At the PBEsol level, W5MoN6 (space group P3m1) shows a bulk elastic modulus of 314 GPa.
At the PBEsol+SOC level, monoclinic Mg2MnCdSeTe3 (space group #6) (remark: not the ground state) shows a largest on-site spin moment of 4.276 Bohr magnetons and a maximum magnitude of the site-projected orbital moment of 0.022 Bohr magnetons.
At the r²SCAN level, rhombohedral In4SeS (space group #166) (external pressure of 4 GPa) shows a lattice constant a of 3.868 angstrom, a c lattice constant of 67.05 angstrom, a density of 6.542 g/cm3, an average distance from each atom to its closest neighbor of 2.807 angstrom, a smallest first-neighbour distance of indium of 2.719 angstrom and a first-shell In bond distance (max.) of 3.119 angstrom.
According to OFR2, monoclinic CuH3NBr (space group #4) has a theoretical min. direct gap of 1.405 eV.